With HISS, we obtain for Na2CaMgAs2 [P-4m2, tetragonal] (remark: doubtful) a hole mass (harmonic mean over directions) of 1.533 m_e.

Calculations on B2NP [P-4m2, tetragonal] with PBEsol yield a hole mass (harmonic mean over directions) of 0.298 m_e, a shear modulus (Hill average) of 211.6 GPa, a Young's modulus (Hill average) of 489.4 GPa, an elastic constant C11 of 523.2 GPa and an elastic constant C12 of 54.54 GPa.

Calculations on GaNbO4 [I-4, tetragonal] with LDA+U (remark: doubtful) yield a hole mass (harmonic mean over directions) of 3.191 m_e.

With LDA (VWN), we obtain for Ba3CdO4 [Cmmm] (remark: doubtful) a hole mass (harmonic mean over directions) of 0.864 m_e.

With GLLB-SC, we obtain for Pb2TeBr2 [R-3m, rhombohedral] a hole mass (harmonic mean over directions) of 0.757 m_e.

Calculations on CsRbCa2As2 [P4mm, tetragonal] with r2SCAN yield a hole mass (harmonic mean over directions) of 0.991 m_e.

With r2SCAN, we obtain for Mg2Zn4Se5Te [P3m1] a hole mass (harmonic mean over directions) of 0.341 m_e.

Calculations on MgCd2HgSe4 [Amm2] with MGGAC yield a hole mass (harmonic mean over directions) of 0.370 m_e.